First-principles data

A Zn atom (bonded to 3 O; 2.39 Å from the defect) at interstitial H (charge +1; as a hydroxyl; nearest metals Ga at 2.2 Å, Zn at 2.3 Å, Zn at 2.4 Å, In at 3.1 Å and Ga at 3.1 Å) in amorphous InGaZnO<sub>4</sub> with a low mass density of 4.75 g cm⁻³ was studied in LAK on r2SCAN geometries (remark: such values missed their lab check; a learned potential made the glass; includes a lasting rearrangement of the glass), where its quadrupole coupling C_Q of ⁶⁷Zn equals 40.6 MHz. Within LAK on r2SCAN geometries, a Zn atom (bonded to 4 O; 3.81 Å from the defect) at an O vacancy (charge 0; the missing O was bonded to 1 Ga and 2 Zn; nearest metals Ga at 1.5 Å, Zn at 1.6 Å, Zn at 2.6 Å, Ga at 2.9 Å and Zn at 3.7 Å) in a-In–Ga–Zn–O with cation ratio In:Ga:Zn = 1:3:6 (remark: such values missed their lab check; a learned potential made the glass; includes a lasting rearrangement of the glass) is found to have a quadrupole coupling C_Q of ⁶⁷Zn of 17.2 MHz. Within LAK on r2SCAN geometries, a Zn atom (neighbours O at 1.97, 1.97, 1.98 and 2.11 Å; nearest metal Zn at 2.79 Å; 2.51 Å from the defect) at an O vacancy (charge +2; the missing O was bonded to 1 In and 3 Zn; nearest metals Zn at 1.8 Å, Zn at 2.4 Å, Zn at 2.5 Å, Zn at 2.9 Å and In at 3.2 Å) in a-In–Ga–Zn–O with cation ratio In:Ga:Zn = 5:1:6 (remark: such values missed their lab check; a learned potential made the glass) is found to have a quadrupole coupling C_Q of ⁶⁷Zn of 21.1 MHz and a field-gradient asymmetry η of 0.64. A Zn atom (neighbours O at 1.98, 2.07 and 2.14 Å; H at 1.86 Å; nearest metal Ga at 2.50 Å; 1.41 Å from the defect) at an O vacancy holding one H (charge -1; as H on metal; the missing O was bonded to 1 In, 1 Ga and 2 Zn; nearest metals Zn at 1.4 Å, Ga at 1.6 Å, Zn at 2.3 Å, In at 2.4 Å and Ga at 3.4 Å) in a-In–Ga–Zn–O with cation ratio In:Ga:Zn = 1:3:2 was studied in r2SCAN (remark: such values missed their lab check; a learned potential made the glass; it may ionize in a larger cell; metals trap two of the electrons, and in HSE06 such forms are almost never as stable as charge +1; the sign means little, as η is near 1), where its quadrupole coupling C_Q of ⁶⁷Zn equals 11.2 MHz and its field-gradient asymmetry η equals 0.92. A Zn atom (bonded to 5 O; 3.78 Å from the defect) at interstitial H (charge -1; as a hydroxyl; nearest metals Zn at 2.2 Å, Zn at 2.3 Å, Zn at 2.4 Å, Zn at 2.6 Å and In at 2.8 Å) in amorphous In-Zn-O with In:Zn = 1:3 was studied in HSE06 on r2SCAN geometries (remark: such values missed their lab check; a learned potential made the glass; it may ionize in a larger cell; metals trap two of the electrons, and in HSE06 such forms are almost never as stable as charge +1), where its quadrupole coupling C_Q of ⁶⁷Zn equals 25.2 MHz. A Zn atom (neighbours O at 1.88, 1.88 and 1.97 Å; nearest metal Zn at 2.84 Å; 2.76 Å from the defect) at an O vacancy (charge +2; the missing O was bonded to 1 In and 3 Zn; nearest metals In at 2.1 Å, Zn at 2.3 Å, Zn at 2.5 Å, Zn at 2.8 Å and Ga at 3.4 Å) in a-In–Ga–Zn–O with cation ratio In:Ga:Zn = 1:1:2 was studied in r2SCAN (remark: such values missed their lab check; a learned potential made the glass), where its quadrupole coupling C_Q of ⁶⁷Zn equals 54.3 MHz and its field-gradient asymmetry η equals 0.17. A Zn atom (bonded to 5 O; 3.74 Å from the defect) at an O vacancy holding one H (charge +1; as H on metal; the missing O was bonded to 2 In and 2 Zn; nearest metals Zn at 1.9 Å, In at 2.1 Å, In at 2.3 Å, Zn at 2.9 Å and Zn at 3.5 Å) in amorphous In-Zn oxide (In:Zn = 1:2) was studied in HSE06 on r2SCAN geometries (remark: such values missed their lab check; a learned potential made the glass), where its quadrupole coupling C_Q of ⁶⁷Zn equals 20.8 MHz. Within LAK on r2SCAN geometries, a Zn atom (bonded to 4 O at 1.90 to 2.16 Å) in amorphous In-Ga-Zn oxide (In:Ga:Zn = 2:1:1) (defect-free, quenched sample 5) (remark: such values missed their lab check; a learned potential made the glass) is found to have a quadrupole coupling C_Q of ⁶⁷Zn of -26.6 MHz. A Zn atom (bonded to 4 O; 3.25 Å from the defect) at an O vacancy (charge +2; the missing O was bonded to 4 In; nearest metals In at 2.3 Å, In at 2.5 Å, In at 2.6 Å, In at 2.7 Å and Zn at 3.2 Å) in amorphous In-Zn oxide (In:Zn = 5:1) was studied in r2SCAN (remark: such values missed their lab check; a learned potential made the glass; the sign means little, as η is near 1), where its quadrupole coupling C_Q of ⁶⁷Zn equals 17.7 MHz and its field-gradient asymmetry η equals 0.90.